Calculations on an N atom (in C6H20InN3; bonded to H, 2 C and In; donating an H bond to O; one of 2 alike) of reacted In(NMe2)3 (turned into C6H20InN3 (with H2 from the slab, on O)) on α-cristobalite SiO2(101) with 4.9 single silanols per nm² (coverage 0.61 per nm²) with r2SCAN ΔSCF on r2SCAN+rVV10 geometries (remark: not checked against measurements; other products may be lower) yield a core-level N 1s binding-energy shift (relative to N bonded to 2 C and In in gaseous In(NMe2)3) of 2.89 eV, an initial-state part of the N 1s shift (relative to N bonded to 2 C and In in gaseous In(NMe2)3) of 2.89 eV and a final-state (screening) part of the N 1s shift (relative to N bonded to 2 C and In in gaseous In(NMe2)3) of 0.00 eV. Calculations on an N atom (in C9H24HfN3; bonded to 2 C and Hf; one of 2 alike) of the adsorbed product of the step Hf(NEtMe)4 → Hf(NEtMe)3* + NEtMe* on unpassivated silicon (100) in the p(2×2) tilted-dimer structure (coverage 0.85 per nm²) with r2SCAN ΔSCF on r2SCAN+rVV10 geometries (remark: not checked against measurements; the product may have lower forms) yield a N 1s BE shift with respect to N attached to 2 C and one Hf in gas-phase tetrakis(ethylmethylamino)hafnium of 0.68 eV, a N 1s binding energy shift excluding final-state screening, with respect to N bonded to 2 C and Hf in gas-phase TEMAHf of 2.16 eV and a final-state contribution to the N 1s core-level shift relative to N bonded to 2 C and Hf in gas-phase Hf(NEtMe)4 of -1.48 eV. Calculations on Si-site P adjacent to interstitial H in β-trisilicon tetranitride (charge 0, atom: N with 1 P at 1.73 Å and 2 Si at 1.75 Å, 1.7 Å from the defect) with HSE06 ΔSCF on r2SCAN geometries (remark: such values missed their lab check) yield a N 1s binding energy shift with respect to the corresponding site in the pristine bulk of 0.28 eV and a N 1s core-level shift with respect to the site-averaged pristine bulk value of 0.38 eV. Calculations on an N atom (in C8H25MoN4; bonded to 2 C and Mo; N-C 1.45 Å, N-Mo 2.02 Å) of reacted Mo(NMe2)4 (turned into C8H25MoN4 (with H from the slab, on Ru)) on 1 ML H(fcc)/Ru(0001) (coverage 0.99 per nm²) with RPBE ΔSCF on r2SCAN+rVV10 geometries (remark: not checked against measurements; other products may be lower) yield a core-level N 1s binding-energy shift (relative to N bonded to 2 C and Mo in gaseous Mo(NMe2)4, after adding the adsorbate-free surface's work function) of -0.55 eV. With PBEsol ΔSCF on r2SCAN+rVV10 geometries, we obtain for an N atom (bonded to 2 C and Hf, and to Hf of the surface; one of 2 alike) of intact adsorbed Hf(NMe2)4 on hydroxylated monoclinic HfO2 (-111) facet with 2.3 terminal OH and 2.3 μ-OH groups per nm² (coverage 0.76 per nm²) (remark: not checked against measurements; at best metastable, as a reacted form is lower) a N 1s CLS vs. the N site with one Hf and 2 C as bonded neighbours in gas-phase TDMAHf of -0.20 eV. Calculations on an N atom (bonded to 3 Si at 1.69 to 1.78 Å; 2.9 Å from the defect's centre; 6.5 Å into the amorphous Si3N4 from the interface) at an N vacancy (charge -1; 4.6 Å into the amorphous Si3N4 from the interface) in a stack of SiO2-covered Si3N4 with PBEsol ΔSCF on HSE06 geometries (remark: atoms' shifts narrowly missed their lab check; one small model of the interface) yield a XPS binding-energy shift of N 1s from the same atom's defect-free value of -0.39 eV, a N 1s chemical shift due to initial-state effects, relative to the same atom in the defect-free system of -0.27 eV and a ΔE_B^final(N 1s), screening term only, vs. the same atom without the defect of -0.12 eV. With HSE06 ΔSCF on r2SCAN geometries, we obtain for Ga-site W in hexagonal gallium(III) nitride (charge +3, atom: N with 1 W at 1.88 Å and 3 Ga at 2.08 Å, 1.9 Å from the defect) (remark: such values missed their lab check) a binding-energy shift of the N 1s photoemission peak from its position in the defect-free material of 2.22 eV.